orthorhombic MoN (space group Pnma), diffusion of interstitial cobalt, axes b < c < a
functional: PBEsol on r2SCAN geometries
remark: not checked against measurements; the perfect host can distort, which makes this less sure
migration barrier E_m (∥ [010]): 3.40 eV
migration barrier in all three dimensions: 3.82 eV
E_sol of Co at the highest saddle point (μ_Co = E_bulk): 6.82 eV

Ir(OH) + O⁻ channel of DEA to gaseous IrO(OH)
functional: PBE0-D3(BJ)//ωB97X-D3(BJ)
remark: not checked against measurements; includes a large, rough spin-orbit shift
0 K thermochemical threshold energy: 4.30 eV